Computed values

## monoclinic TiW2VO8 (titanium tungsten vanadium oxide) (space group No. 8)
DFT-PBEsol results
remark: doubtful: the cell and its end members may not have kept one structure
E_mix (ref. Ti3VO8 and W3VO8, both Cm): -40.19 meV atom⁻¹